Computed values

the reaction Cu(C2H5)* + H* → Cu* + C2H6* on Al-terminated θ-CuAl2(001) was studied in r2SCAN+rVV10//rev-vdW-DF2 (remark: this method puts whole depositions too far uphill; the surface itself rearranges), where its reaction energy (each species adsorbed separately) equals -0.56 eV.

the reaction Al(N(CH3)3)* → Al* + N(CH3)3* on Al/Sc-terminated Al3Sc(111) was studied in r2SCAN+rVV10//rev-vdW-DF2 (remark: this method puts whole depositions too far uphill), where its reaction energy (each species adsorbed separately) equals 0.16 eV.

Within rev-vdW-DF2, the reaction CH2N* → CH2* + N* on Mo(110) (remark: not checked against measurements) is found to have a reaction energy (each species adsorbed separately) of -0.56 eV.

The reaction Ru(C6H6)(chd) → C12H13Ru* + H* (by C-H scission; Ru(C6H6)(chd) = (benzene)(1,3-cyclohexadiene)ruthenium) on bare Ru(0001) (1.01 nm² cell) was studied in optB88-vdW//r2SCAN+rVV10 (remark: not checked against measurements), where its reaction energy (from the separated reactants to the adsorbed products, with the surface annealed) equals -2.93 eV.

Within rev-vdW-DF2//r2SCAN+rVV10, the reaction C2H5O* + H2 → EtOH + H* at a full inhibitor layer of ethanol (bound by EtOH → C2H5O* + ½ H2; 6.7 per nm²) on bare W(110) (1.48 nm² cell) (remark: r2SCAN+rVV10 missed its lab check on layers' densities and losses) is found to have a reaction energy (from the separated reactants to the adsorbed products) of 0.18 eV, a reaction energy (from the separated reactants to the separated products) of 0.49 eV, a reaction energy (from the separated reactants to the separated products, with the surface annealed) of 0.37 eV and a desorption energy of the gaseous product of 0.32 eV.

Within optB88-vdW//rev-vdW-DF2, the elementary step CHCHC(CHC)CHC* + * → CCHC(CHC)CHC* + H* on Co(0001) (remark: not checked against measurements) is found to have a reaction energy (each species adsorbed separately) of 0.05 eV.

the elementary step CH3O* + * → HCHO* + H* on Ni(111) was studied in optB88-vdW//rev-vdW-DF2 (remark: not checked against measurements), where its reaction energy (each species adsorbed separately) equals 0.31 eV.

Within rev-vdW-DF2, c-[CCH2CH2CHCHCH2CH2CH]* + O* → c-[CCH2CH2CHCHCHCH2CH]* + OH* on Rh(211) (remark: not checked against measurements) is found to have a reaction energy (each species adsorbed separately) of -0.42 eV.

Within optB88-vdW//r2SCAN+rVV10, the reaction O-H* + MoO2Cl2 → O-MoO2Cl* + HCl at a full inhibitor layer of butylphosphonic acid (bound by BuPO3H2 + OH* → PC4H10O3* + H2O; 3.4 per nm²), less one molecule per cell, on amorphous SiO2 with 4.1 OH per nm² (1.45 nm² cell) (remark: not checked against measurements; one patch of a glass that a learned potential made; the separated products may be too high; the slab has a lower form) is found to have a reaction energy (from the separated reactants to the separated products) of -0.27 eV.

Within RPBE//r2SCAN+rVV10, the reaction Cl* + H* → HCl(g) (recombinative desorption) at the two atoms of one dimer (Si-Cl and Si-H) on otherwise H-covered Si0.5Ge0.5(001)-2×1 (2.46 nm² cell) (remark: not checked against measurements; one random arrangement of the alloy) is found to have a reaction energy (to the separated products) of 2.42 eV.

The etch step (*Si)2(*SiH)SiF + HF(g) + H2O(g) → (*Si)2SiF2 + *SiH2 + H2O(g) (HF breaking the Si-Si dimer bond, with H2O as the proton's relay; doped with As; As in place of a subsurface Si, two bonds from the site) on H-Si(100) surface (2×1, 1 H on each dimer atom) (1.18 nm² cell) was studied in HSE06-D3(BJ)//r2SCAN+rVV10 (remark: not checked against measurements; a state is metallic, and so sensitive to the k-mesh; for very heavy doping, and the dopant's effect is uncertain by about 0.1 eV; its electronic state is in doubt), where its reaction energy (from the separated reactants to the separated products) equals -1.24 eV, its reaction energy (from the separated reactants to the adsorbed products, before desorption) equals -1.44 eV and its desorption energy of the gaseous product equals 0.20 eV.

Si2Cl6(a) → SiCl2SiCl3(a) + Cl(a) on CoSi(100)-Co/Si was studied in RPBE//rev-vdW-DF2 (remark: not checked against measurements; an adsorbate has partly split), where its reaction energy (each species adsorbed separately) equals -0.86 eV.

Within rev-vdW-DF2//r2SCAN+rVV10, the reaction O-H* + HfCl4 → O-HfCl3* + HCl at a full inhibitor layer of acetylacetone (enol) (bound by Hacac + OH* → C5H7O2* + H2O; 3.1 per nm²), less one molecule per cell, on a-Ta2O5 slab with 4.7 surface OH per nm² (1.27 nm² cell) (remark: not checked against measurements; one patch of a glass that a learned potential made; the slab has a lower form) is found to have a reaction energy (from the separated reactants to the adsorbed products) of -1.64 eV and a reaction energy (from the separated reactants to the separated products) of -1.31 eV.

the CH3CHCH2* → CH3CCH2* + H* step on the Ni-terminated δ-Ni2Si(100) slab (axes b < a < c) was studied in optB88-vdW//rev-vdW-DF2 (remark: not checked against measurements), where its reaction energy (each species adsorbed separately) equals 0.66 eV.

The reaction Mo(NtBu)2(NMe2)2 → Mo(NtBu)2(NMe2)* + NMe2* (Mo(NtBu)2(NMe2)2 = bis(tert-butylimido)bis(dimethylamido)molybdenum) at a full inhibitor layer of 3-hexyne (bound by hexyne → C6H9* + ½ H2; 2.8 per nm²) on bare TiN(100) (1.78 nm² cell) was studied in rev-vdW-DF2//r2SCAN+rVV10 (remark: not checked against measurements; a product has no bond to the surface, and might desorb; other bonds change too; the inhibitors move aside, over an unknown barrier), where its reaction energy (from the separated reactants to the adsorbed products) equals 0.72 eV.

Within rev-vdW-DF2, the elementary step *SiCl3OC(CH3)(CHC(CH3)(O)) → *acac + *SiCl3 over IrSi(011) (Si-terminated, cell with b < a < c) (acac: acetylacetonate) (remark: not checked against measurements; a lower, chelated state may have been missed) is found to have a reaction energy (each species adsorbed separately) of -0.81 eV.